Formula; Symmetry; Case; Functional; Remark; Result
Fe3Pt4Ni2; C2/m; (100) surface, 7.8 Å film; DFT (PBEsol); doubtful; spin polarisation near the Fermi level -47.14 %
cubic AlIrMn₂; F4̄3m; -; DFT (r2SCAN); doubtful; spin polarisation near the Fermi level 16.35 %
W3VS7Se; P3m1; Sb substituting for Se, 1 in 4; DFT (r2SCAN); doubtful: the run may have ended in a false, metastable or unconverged electronic or spin state; "spin polarisation near the Fermi level -29.59 %; total spin moment per cell 4.408 μB"
triclinic Ba₂O₁₈Ru₇; P1̄; gold-for-ruthenium substitution (Au_Ru) (site 4 of 4), on 1 of 7 sublattice sites; r2SCAN+D3(BJ)-ATM; doubtful: the cells may be in different spin or electronic states, so their differences needn't come from the stated change; "spin polarisation near the Fermi level -22.44 %; total spin moment per cell 5.195 μB"
cubic Al₃BaMn; Pm3̄m; neutral aluminum vacancy (V_Al), supercell of 40 atoms; rMS-RPBEl; doubtful; "spin polarisation near the Fermi level -13.31 %; total spin moment per cell 3.228 μB; maximum local spin moment 2.589 μB"
TaMn2Si; Fm-3m; Zn substituting for Si, 1 in 8; hybrid DFT (HSE06); -; "spin polarisation near the Fermi level -99.83 %; total spin moment per cell 10 μB"
Heusler Co₂MnSi; Fm3̄m; rhenium-for-cobalt substitution (Re_Co), on 1 of 16 sublattice sites; DFT (PBEsol); doubtful: the average over energy may be far from the value at the Fermi level itself, and can even change the other way; spin polarisation near the Fermi level 47.75 %
orthorhombic O₇RhY₃; C222₁; -; DFT (PBEsol); doubtful; spin polarisation near the Fermi level -47.69 %
cubic MnNi₂Zn (110) surface; Fm3̄m; 6.0 Å thick layer; hybrid DFT (HSE06); doubtful; spin polarisation near the Fermi level 22.03 %
Ni5GeS2; I4/mmm; O substituting for S, 1 in 8; hybrid DFT (HSE06); -; "spin polarisation near the Fermi level 30.59 %; maximum local spin moment 0.861 μB"
orthorhombic Co₇Cu (100) surface; Imm2; 3.7 Å thick layer; DFT (LDA); doubtful; spin polarisation near the Fermi level -74.21 %
trigonal Co₃Ru₅; P3m1; molybdenum-for-ruthenium substitution (Mo_Ru) (site 4 of 5), 20% Mo substitution; OFR2; doubtful: the run may have ended in a false, metastable or unconverged electronic or spin state; "spin polarisation near the Fermi level -10.46 %; total spin moment per cell 2.909 μB"
alpha-chromium; -; substitutional platinum (Pt_Cr), on 1 of 32 sublattice sites; DFT (r2SCAN); doubtful; "spin polarisation near the Fermi level 45.72 %; total spin moment per cell 4.355 μB; maximum local spin moment 2.725 μB"
Hf5Fe4Al; P4/mmm; (101) surface, 12.2 Å film; hybrid DFT (HSE06); doubtful; spin polarisation near the Fermi level 18.00 %
orthorhombic C₂NiPu; Amm2; sulfur-for-carbon substitution (S_C), 25% S substitution; DFT (r2SCAN); -; "spin polarisation near the Fermi level 71.34 %; total spin moment per cell 9.881 μB; maximum local spin moment 4.881 μB"
tetragonal FeMo₄Nb₅ (101) surface; P4/mmm; 9.3 Å thick layer; DFT (r2SCAN); -; spin polarisation near the Fermi level -8.13 %
rhombohedral Co₇Nb₅Ta; R3m; tin-for-niobium substitution (Sn_Nb) (site 5 of 5), 20% Sn substitution; TASK; -; "spin polarisation near the Fermi level -35.97 %; maximum local spin moment 1.879 μB"
rhombohedral iron(III) oxide; R3̄c; copper-for-iron substitution (Cu_Fe), on 1 of 16 sublattice sites; DFT (r2SCAN); doubtful; "spin polarisation near the Fermi level 11.98 %; total spin moment per cell 73 μB; maximum local spin moment 4.074 μB"
RhCo2Pt; I-4m2; (100) surface, 5.5 Å film; hybrid DFT (HSE06); doubtful; spin polarisation near the Fermi level -26.46 %
monoclinic Ca₂Cr₃O₈; C2/m; neutral oxygen vacancy (V_O) (site 2 of 3), supercell of 26 atoms; DFT (r2SCAN); -; "spin polarisation near the Fermi level 100 %; total spin moment per cell 14 μB; maximum local spin moment 2.136 μB"
spinel FeO₄V₂; -; -; DFT (LDA); doubtful: the result may have an error that comes from the set-up or the analysis; spin polarisation near the Fermi level -73.04 %
EuPdGe3; I4mm; (100) surface, 8.9 Å film; HISS; doubtful; spin polarisation near the Fermi level 3.84 %
orthorhombic Ni₅Si (010) surface; Cmmm; 10.2 Å thick layer; hybrid DFT (HSE06); doubtful; spin polarisation near the Fermi level -46.07 %
MnCo2Sn; Fm-3m; Ni substituting for Co, 1 in 16; DFT (LDA); doubtful: the average over energy may be far from the value at the Fermi level itself, and can even change the other way; spin polarisation near the Fermi level 8.37 %
Ti3Ni13; P-6m2; V substituting for Ti (site 1 of 2), 16.7% V; DFT (PBEsol); -; spin polarisation near the Fermi level -19.22 %
rhombohedral Br₆KRe; R3̄; ruthenium-for-rhenium substitution (Ru_Re), on 1 of 4 sublattice sites; r2SCAN+rVV10; -; spin polarisation near the Fermi level 41.01 %
rhombohedral Br₄FeMn; R3̄m; chlorine-for-bromine substitution (Cl_Br) (next to 3 Mn), on 1 of 16 sublattice sites; r2SCAN+rVV10; -; "spin polarisation near the Fermi level -99.94 %; total spin moment per cell 36 μB; maximum local spin moment 4.595 μB"
Mg2VO4; Fd-3m; Cr substituting for Mg, 1 in 16; DFT (r2SCAN); -; "spin polarisation near the Fermi level 100 %; total spin moment per cell 12 μB; maximum local spin moment 2.673 μB"
orthorhombic O₉RuSr₃Ti₂; Cmmm; niobium-for-titanium substitution (Nb_Ti), on 1 of 4 sublattice sites; DFT (PBEsol); doubtful; spin polarisation near the Fermi level -6.51 %
BaCaCuBiO5; P4mm; neutral Ca vacancy, 36-atom cell; DFT (r2SCAN); doubtful; "spin polarisation near the Fermi level -14.79 %; total spin moment per cell 1.372 μB; maximum local spin moment 0.239 μB"
L10 FeNi; -; -; DFT (PBEsol); doubtful; spin polarisation near the Fermi level -23.47 %
Al₁₂Cr; -; (001) film, thickness ~8 Å, Zn replacing the outermost Al atoms; DFT (r2SCAN); doubtful; spin polarisation near the Fermi level 6.55 %